Computed values

vdW-DF-cx run on Zr₂Sn₂PtS₁₀ in P3̄m1 finished: formation energy = -1.07 eV per atom
RPA@PBEsol run on HfMnPdRh in F4̄3m (remark: doubtful: it includes the strain energy of another functional's geometry) finished: formation energy = -0.63 eV per atom
AM05 run on A15 V₃Sn finished: formation energy = -0.12 eV per atom; vs experimental value: formation enthalpy -66.9 kJ/mol (cubic, 298 K)
LDA run on ZrVW in Imma (remark: doubtful: it includes the strain energy of another functional's geometry) finished: formation energy = -0.06 eV per atom
r²SCAN run on LaTi₂In₃ in P4/mmm finished: formation energy = -0.29 eV per atom
N12 run on Tl₂InH₃F₆ in C2/m (remark: doubtful: it includes the strain energy of another functional's geometry) finished: formation energy = -1.74 eV per atom
r²SCAN run on Mg3Pt2Cu in Cmmm finished: formation energy = -0.63 eV per atom
r²SCAN run on Au₃InAl₂ in P4/mmm finished: formation energy = -0.21 eV per atom
WC run on RbLiZnO₂ in P3m1 finished: formation energy = -1.56 eV per atom
optB86b-vdW run on CmNi₂ in Fd3̄m (remark: not the ground state; doubtful: it includes the strain energy of another functional's geometry) finished: formation energy = -0.46 eV per atom
LDA run on MgAlGaO4 in Imma (remark: doubtful: it includes the strain energy of another functional's geometry) finished: formation energy = -2.98 eV per atom
r²SCAN run on Na₂LiGaI₄ in I4/mmm finished: formation energy = -1.26 eV per atom